First-principles data

WPt2Ni2 in C2/m | DFT-PBEsol (remark: without LO-TO splitting) | ω$_{max}$(Γ) 225 cm⁻¹
orthorhombic SnBa$_{2}$Ge in Amm2 | HSEsol | polycrystalline transverse sound velocity 1.929 km/s | Debye characteristic temperature from elastic data 194.5 K
orthorhombic NiIrSi$_{2}$ in Pmm2 | r²SCAN+rVV10+SOC | electronic density of states near the Fermi level (within about 0.2 eV) 0.273 states/eV per atom | mean Fermi velocity ⟨v$_{F}$⟩ 5.482 10⁵ m/s
orthorhombic InScYN$_{3}$ in Imm2 | vdW-DF-cx (remark: doubtful) | harmonic average of the effective mass of holes over crystal directions 0.610 mₑ
rhombohedral Zn$_{2}$Hg$_{2}$CdSe$_{5}$ in R3m | DFT (r2SCAN) | lattice parameter along the a axis 4.204 Å | lattice parameter c 52.09 Å | theoretical density 6.494 g/cc | average nearest-neighbour interatomic distance 2.550 Å
tetragonal Al$_{3}$Pt$_{4}$W in P4/mmm | hybrid DFT (HSE06) | heat of formation -0.8 eV per atom
half-Heusler PtMgSb in F$\bar{4}$3m, +0.5% biaxial strain in the (110) plane | DFT (r2SCAN) | lowest optical-branch frequency at the BZ center (negative for an imaginary mode) 131.4 cm⁻¹
BaPdZn2Si in I4mm | DFT (r2SCAN) | lowest optical-branch frequency at the BZ center (negative for an imaginary mode) 78.70 cm⁻¹
orthorhombic AuLiS in Cmme | DFT-PBEsol | computed band gap 1.2 eV
tetragonal InAgGeSe$_{4}$ in I$\bar{4}$ | MACE-MPA-0 (machine-learned potential) | lowest optical-branch frequency at the BZ center (negative for an imaginary mode) 45.15 cm⁻¹
monoclinic Nb$_{7}$Ta$_{2}$ in C2/m, +2% biaxial strain in the (100) plane, other dimensions held | vdW-DF3-opt2 | electronic density of states near the Fermi level (within about 0.2 eV) 1.554 states/eV per atom
hexagonal NbHfP in P$\bar{6}$2m | hybrid DFT (HSE06) | electronic density of states near the Fermi level (within about 0.2 eV) 0.785 states/eV per atom